{"compound": "In-Zn-O in the amorphous phase (In:Zn at. ratio 1:2)", "system": "O atom (of a hydroxyl; neighbours Zn at 2.05 Å (which has 4 O), In at 2.14 Å (5 O); H at 0.965 Å; 0.97 Å from the defect) at interstitial H (charge -1; as a hydroxyl; nearest metals Zn at 2.7 Å, In at 2.7 Å, Zn at 2.8 Å, Zn at 3.1 Å and Zn at 3.1 Å)", "method": "LAK ΔSCF on r2SCAN geometries", "remark": "a learned potential made the glass; it may ionize in a larger cell; metals trap two of the electrons, and in HSE06 such forms are almost never as stable as charge +1; includes a lasting rearrangement of the glass; without the cell's charged background, about 0.2 eV higher per unit of positive charge", "EB(O 1s) − ⟨EB(O 1s, defect-free film)⟩ [eV]": 1.69}
{"compound": "N at the Σ9 (114)[1-10] symmetric tilt grain boundary in bcc W", "system": "interstitial, 4.69 solute atoms per nm²", "method": "PBEsol + spin-orbit coupling + Landauer transport", "remark": "the same calculation in r2SCAN missed its lab check on pure metals' clean boundaries; the solute changed the boundary's structure; the functionals differ widely on the added resistance; may not be converged", "added area-specific resistance vs. the undoped boundary [fΩ m²]": 0.16, "resistance-area product [fΩ m²]": 1.76, "electron reflection coefficient R (mean) [%]": 58.7, "area-normalized Landauer conductance [×10¹⁵ S/m²]": 0.3335}
{"compound": "a Ga vacancy near the interface of Si3N4 on the polar faces of Al0.25Ga0.75N", "system": "0.7 Å into the Al0.25Ga0.75N from interface 1, the metal face, (0001), of Al0.25Ga0.75N against Si3N4, at a site bonded to 4 N", "method": "TASK", "remark": "one site in one model; one charge is only metastable; includes a wider rearrangement of the stack; not converged with the cell's size; the same calculation in HSE06 missed its lab check", "Et − Ev (+4/+3), Al₀.₂₅Ga₀.₇₅N [eV]": -0.40}
{"compound": "amorphous 10:1:1 indium-gallium-zinc oxide", "system": "O atom (bonded to 3 In; 3.88 Å from the defect) at interstitial H (charge -1; as a hydroxyl; nearest metals In at 2.6 Å, In at 2.6 Å, In at 2.7 Å, In at 2.8 Å and In at 3.1 Å)", "method": "r2SCAN", "remark": "not checked against measurements; a learned potential made the glass; it may ionize in a larger cell; metals trap two of the electrons, and in HSE06 such forms are almost never as stable as charge +1; without the cell's charged background, about 0.2 eV higher per unit of positive charge; with the core hole its sign may differ", "O 1s XPS binding energy shift (initial-state approximation) referenced to the mean of all O sites in the defect-free film [eV]": 0.09, "initial-state ΔBE(O 1s) vs. the same atom without the defect [eV]": 0.04}
{"compound": "HfF₄ (100)", "system": "ligand transfer F* + AlCl(CH3)2 → Cl* + AlF(CH3)2, which hands Cl to a top Hf atom (originally bonded to 6 F), 1.52 nm^2 surface supercell", "method": "RPBE//r2SCAN+rVV10", "remark": "r2SCAN+rVV10 missed its lab check on barriers; a higher saddle may lie on the way; a lower path may exist; a more strongly bound state lies off this path", "max_(i<j) (Ej − Ei) along the reaction path, including desorption [eV]": 0.46}
{"compound": "In₂O₃ (amorphous)", "system": "In atom (bonded to 5 O; to 6 O without the defect; 3.70 Å from the defect) at interstitial H (charge +1; as a hydroxyl; nearest metals In at 2.6 Å, In at 2.7 Å, In at 2.7 Å, In at 2.9 Å and In at 2.9 Å)", "method": "LAK on r2SCAN geometries", "remark": "such values missed their lab check, which had only other elements; a learned potential made the glass", "C_Q(¹¹⁵In) [MHz]": -153}
{"compound": "COOH* on C₂H₅-precovered Ru(0001), 4.9 C₂H₅ nm⁻²", "system": "cell cross-section 1.02 nm^2", "method": "rev-vdW-DF2", "remark": "the layer has a lower arrangement that the search missed; the search may have missed a lower arrangement of the layer", "shortest O–Ru bond length between adsorbate and surface [Å]": 2.19, "shortest C–Ru bond length between adsorbate and surface [Å]": 2.03, "longest intra-adsorbate O-C bond length [Å]": 1.36, "d_O–H of the adsorbed species [Å]": 0.98}
{"compound": "B4 AlN with 4.17% P occupancy of the anion site", "system": "zero stress, Al₄₈P₂N₄₆ supercell, lowest-energy unconstrained polarization switching path found for 48 formula units", "method": "r2SCAN+rVV10", "transition-state cell volume normalised by the number of cation sites [Å³]": 21.77, "c/a ratio at the saddle point": 1.610, "calculated band gap Eg (at the transition state) [eV]": 3.86}